r2SCAN linear response predicts that CaMn$_2$N$_2$ [P-3m1, No. 164] has a magnon velocity v$_m$ calculated by the linear-response method of 48.2 km s⁻¹.
r2SCAN linear response gives TlBaLaCuO$_5$ [P4mm, No. 99] a magnon velocity v$_m$ calculated by the linear-response method of 166.4 km s⁻¹.
r2SCAN linear response gives TiRe$_2$O$_6$ [C2/m, No. 12] a magnon velocity v$_m$ calculated by the linear-response method of 127.3 km s⁻¹.
r2SCAN linear response predicts that high-temperature tetragonal La$_2$NiO$_4$ has a magnon velocity v$_m$ calculated by the linear-response method of 72.4 km s⁻¹.